Calculated properties

Crystal  Space group  System  Functional  Remark  Result
GaAlBN3  Cmc21  neutral N-site vacancy (V_N) (site 1 of 3), 24-atom simulation cell  MGGAC  doubtful: the moment doesn't fit the electron count, so bands are partly filled on this k-mesh  total spin moment ms of the cell 0.708 μB; maximum spin magnetic moment on a single atom 0.126 μB
ordered Mg0.5Zn0.5Ga2O4  C2/m  neutral Mg on the Ga site (Mg_Ga) (4-fold site), 28-atom simulation cell  PBEsol  -  total spin moment ms of the cell 1 μB; maximum spin magnetic moment on a single atom 0.166 μB
Na4UO5  I4/m  Nb on the U site (Nb_U), 1 out of 4  r2SCAN  doubtful  total spin moment ms of the cell 0.244 μB; maximum spin magnetic moment on a single atom 0.046 μB
KTbS2  R-3m  Sr on the Tb site (Sr_Tb), 1 out of 7  r2SCAN  -  total spin moment ms of the cell 37 μB; maximum spin magnetic moment on a single atom 6.050 μB
Ca2SnO4  Pbam  Re substituting for Sn, 1 in 4  MS1  -  total spin moment ms of the cell 3 μB; maximum spin magnetic moment on a single atom 2.416 μB
AgAlO2  P63/mmc  Pt on the Ag site (Pt_Ag), 1 out of 8  LC-ωPBE  doubtful  total spin moment ms of the cell 0.500 μB; maximum spin magnetic moment on a single atom 0.267 μB
RuGaF6  R-3  neutral Li interstitial defect (Li_i), 32-atom simulation cell  PBEsol  -  total spin moment ms of the cell 3 μB; maximum spin magnetic moment on a single atom 0.600 μB
TiAgF6  P-1  neutral F-site vacancy (V_F) (site 1 of 3), 32-atom simulation cell  r2SCAN+D3(BJ)-ATM  -  total spin moment ms of the cell 3 μB; maximum spin magnetic moment on a single atom 0.592 μB
α-cristobalite GeO2  P41212  neutral Ge-site vacancy (V_Ge), 24-atom simulation cell  PBEsol+SOC  -  total spin moment ms of the cell 4 μB; maximum spin magnetic moment on a single atom 0.813 μB; maximum on-site orbital magnetic moment (absolute value) 0.001 μB
Na2AuCoO4  Amm2  Cl substituting for O (5-fold site), 1 in 16  PBEsol  not the ground state  total spin moment ms of the cell 9 μB; maximum spin magnetic moment on a single atom 2.355 μB
RbPb2Br5  Fmmm  In on the Pb site (In_Pb), 1 out of 8  r2SCAN  -  total spin moment ms of the cell 1 μB; maximum spin magnetic moment on a single atom 0.345 μB
CsAgBr2Cl  I4/mmm  neutral Cl vacancy, 30-atom cell  optPBE-vdW  doubtful  total spin moment ms of the cell 0.404 μB; maximum spin magnetic moment on a single atom 0.057 μB
Bi2S3O12  C2/c  H on the O site (H_O) (site 1 of 6), 1 out of 24  vdW-DF-cx  -  total spin moment ms of the cell 1 μB; maximum spin magnetic moment on a single atom 0.657 μB
Au4FBr3  Cmm2  Pt on the Au site (Pt_Au) (next to 2 Br), 1 out of 16  TPSSh  doubtful  total spin moment ms of the cell 1 μB
WVO4  P-421m  Nb substituting for W, 12.5% Nb  r2SCAN  doubtful: the cells may be in different spin or electronic states, so their differences needn't come from the stated change  total spin moment ms of the cell 23 μB
Sn3PtS5Se3  Pm  N substituting for S (site 1 of 5), 1 in 10  LDA  doubtful: the moment doesn't fit the electron count, so bands are partly filled on this k-mesh  total spin moment ms of the cell 0.875 μB; maximum spin magnetic moment on a single atom 0.652 μB